Calculated properties

| Crystal | Symmetry | System | Method | Result |
|---|---|---|---|---|
| AgTlSe2 | R-3m | - | DFT-PBEsol | lowest optical phonon at the zone centre (negative if imaginary) 62.20 cm⁻¹ |
| LaYV2O8 | I-4m2 | at 9 GPa | DFT-r2SCAN | lowest optical phonon at the zone centre (negative if imaginary) -67.24 cm⁻¹; mean electronic relative permittivity 4.071; long-wavelength refractive index (mean over directions) 2.018; birefringence (extraordinary less ordinary index) 0.180 |
| Na4OCl2 | I4/mmm | - | SevenNet-l3i5 (machine-learned potential) | lowest optical phonon at the zone centre (negative if imaginary) 71.71 cm⁻¹ |
| Hg3ZnSe4 | R3m | biaxially strained by +2% in the (11-20) plane | Stillinger-Weber (force field) | lowest optical phonon at the zone centre (negative if imaginary) 30.90 cm⁻¹ |
| BaMg3Se4 | P6_3/mmc | - | DFT-PBEsol | lowest optical phonon at the zone centre (negative if imaginary) 31.82 cm⁻¹; mean electronic relative permittivity 6.845; long-wavelength refractive index (mean over directions) 2.616; birefringence (extraordinary less ordinary index) 0.131 |
| tetradymite-type Sb2SeTe2 | - | applied [1-100]–[0001] shear of +6.75% | PET-OMAD-S+D3(BJ) (machine-learned potential) | lowest optical phonon at the zone centre (negative if imaginary) 44.51 cm⁻¹ |
| MoNi | Pmma | applied [001]–[100] shear of +4.5% | DFT-r2SCAN | lowest optical phonon at the zone centre (negative if imaginary) 60.32 cm⁻¹ |
| BaIn2TeSe3 | C2 | biaxially strained by -3% in the (100) plane | DFT-PBEsol | lowest optical phonon at the zone centre (negative if imaginary) 27.24 cm⁻¹; mean electronic relative permittivity 7.913; long-wavelength refractive index (mean over directions) 2.813 |
| Mo2N | R-3m | under an applied pressure of 4 GPa | MACE-MPA-0 (machine-learned potential) | lowest optical phonon at the zone centre (negative if imaginary) 130.2 cm⁻¹ |
| In4AlN5 | R3m | - | DFT-r2SCAN | lowest optical phonon at the zone centre (negative if imaginary) 55.43 cm⁻¹ |
| In5Al3Sb8 | Cm | - | DFT-r2SCAN | lowest optical phonon at the zone centre (negative if imaginary) 31.57 cm⁻¹ |
| RbAg3Te2 | P-3m1 | biaxially strained by -0.8% in the (0001) plane | r2SCAN+D4 | lowest optical phonon at the zone centre (negative if imaginary) 29.73 cm⁻¹; mean electronic relative permittivity 5.383; long-wavelength refractive index (mean over directions) 2.320; birefringence (extraordinary less ordinary index) -0.136 |